Computed values

formula	system	theory	remark	TS energy vs. gas-phase reactant [eV]
loss of one F atom from adsorbed MoO₂F₂ to the Mo(110) surface, leaving MoO₂F* and F*, at a CO precoverage of 10.7 per nm²	1.12 nm² of surface per periodic cell	optB88-vdW//rev-vdW-DF2	the same calculation in rev-vdW-DF2 missed its lab check on clean surfaces' barriers; the barrier may be too high, as the path starts above the reactants' lowest state; the layer rearranges into a higher form than its reference, and a lower one may exist; any barrier to entering the layer is left out	-0.86